1. YCuMgSe3 (space group P2_1/m, monoclinic), p-type transport: r2SCAN with spin–orbit coupling (remark: The undoped crystal's own electrons and holes change the coefficient by 10 μV/K or more up to 10¹⁸ per cm³ at 900 K, and the second set's often at heavier doping and lower temperature too. Those values hang on the gap, and on giving electrons and holes the same relaxation time. r2SCAN usually makes a gap too narrow. HSE06 gives these bands a gap of 1.54 eV) S (300 K, doping 1e+18 cm⁻³) 577 μV/K, S (300 K, doping 1e+19 cm⁻³) 380 μV/K, S (300 K, doping 1e+20 cm⁻³) 187 μV/K, S (300 K, doping 1e+21 cm⁻³) 21 μV/K
2. InAlP2 (space group I-42d, tetragonal), p-type transport: r2SCAN with spin–orbit coupling S (300 K, doping 1e+18 cm⁻³) 548 μV/K, S (300 K, doping 1e+19 cm⁻³) 354 μV/K, S (300 K, doping 1e+20 cm⁻³) 180 μV/K, S (300 K, doping 1e+21 cm⁻³) 59 μV/K
3. CuInMo2O8 (space group C2/c), holes: HSE06 with spin–orbit coupling S (300 K, doping 1e+18 cm⁻³) 682 μV/K, S (300 K, doping 1e+19 cm⁻³) 483 μV/K, S (300 K, doping 1e+20 cm⁻³) 286 μV/K, S (300 K, doping 1e+21 cm⁻³) 98 μV/K
4. CsAg3Se2 (space group C2/m, monoclinic), p-type transport: r2SCAN with spin–orbit coupling (remark: The undoped crystal's own electrons and holes change the coefficient by 10 μV/K or more up to 10¹⁸ per cm³ at 600 K and up to 10¹⁹ at 900 K, and the second set's often at heavier doping and lower temperature too. Those values, of which some even have their sign reversed, hang on the gap, and on giving electrons and holes the same relaxation time. r2SCAN usually makes a gap too narrow. HSE06 gives these bands a gap of 0.94 eV) S (300 K, doping 1e+18 cm⁻³) 549 μV/K, S (300 K, doping 1e+19 cm⁻³) 352 μV/K, S (300 K, doping 1e+20 cm⁻³) 164 μV/K, S (300 K, doping 1e+21 cm⁻³) 47 μV/K
5. BaCa2PdO5 (space group Immm, orthorhombic), p-type transport: r2SCAN with spin–orbit coupling (remark: The undoped crystal's own electrons and holes change the coefficient by 10 μV/K or more up to 10²⁰ per cm³ at 300 K, up to 10²¹ at 600 K and up to 10²¹ at 900 K, and the second set's often at heavier doping and lower temperature too. Those values, of which some even have their sign reversed, hang on the overlap, and on giving electrons and holes the same relaxation time. r2SCAN can close a real gap. HSE06 gives these bands a gap of 1.29 eV) S (300 K, doping 1e+18 cm⁻³) -91 μV/K, S (300 K, doping 1e+19 cm⁻³) -83 μV/K, S (300 K, doping 1e+20 cm⁻³) -3 μV/K, S (300 K, doping 1e+21 cm⁻³) 63 μV/K
6. orthorhombic BaTiO3, conduction-band electrons: HSE06 with spin–orbit coupling S (300 K, doping 1e+18 cm⁻³) -494 μV/K, S (300 K, doping 1e+19 cm⁻³) -301 μV/K, S (300 K, doping 1e+20 cm⁻³) -144 μV/K, S (300 K, doping 1e+21 cm⁻³) -89 μV/K
7. Ta2Rh2InSb (space group I-42d, tetragonal), conduction-band electrons: r2SCAN with spin–orbit coupling (remark: The undoped crystal's own electrons and holes change the coefficient by 10 μV/K or more up to 10¹⁸ per cm³ at 900 K, and the second set's often at heavier doping and lower temperature too. Those values hang on the gap, and on giving electrons and holes the same relaxation time. HSE06 gives these bands a gap of 1.21 eV) S (300 K, doping 1e+18 cm⁻³) -453 μV/K, S (300 K, doping 1e+19 cm⁻³) -266 μV/K, S (300 K, doping 1e+20 cm⁻³) -114 μV/K, S (300 K, doping 1e+21 cm⁻³) -26 μV/K
8. Cs2ZrO3 (space group Cmcm, orthorhombic), p-type transport: r2SCAN with spin–orbit coupling S (300 K, doping 1e+18 cm⁻³) 759 μV/K, S (300 K, doping 1e+19 cm⁻³) 561 μV/K, S (300 K, doping 1e+20 cm⁻³) 365 μV/K, S (300 K, doping 1e+21 cm⁻³) 182 μV/K
9. Sr4AsNTe (space group Cmcm, orthorhombic), conduction-band electrons: HSE06 with spin–orbit coupling S (300 K, doping 1e+18 cm⁻³) -364 μV/K, S (300 K, doping 1e+19 cm⁻³) -178 μV/K, S (300 K, doping 1e+20 cm⁻³) -54 μV/K
10. GaV3O9 (space group C2/c, monoclinic), p-type transport: r2SCAN with spin–orbit coupling (remark: The holes are so heavy that they may hop rather than move in bands, which the calculation assumes) S (300 K, doping 1e+18 cm⁻³) 741 μV/K, S (300 K, doping 1e+19 cm⁻³) 543 μV/K, S (300 K, doping 1e+20 cm⁻³) 345 μV/K, S (300 K, doping 1e+21 cm⁻³) 148 μV/K
11. hexagonal BaBr2, conduction-band electrons: HSE06 with spin–orbit coupling S (300 K, doping 1e+18 cm⁻³) -413 μV/K, S (300 K, doping 1e+19 cm⁻³) -222 μV/K, S (300 K, doping 1e+20 cm⁻³) -75 μV/K
12. Cd2SeS (space group P3m1, trigonal), conduction-band electrons: HSE06 with spin–orbit coupling S (300 K, doping 1e+18 cm⁻³) -249 μV/K, S (300 K, doping 1e+19 cm⁻³) -91 μV/K, S (300 K, doping 1e+20 cm⁻³) -24 μV/K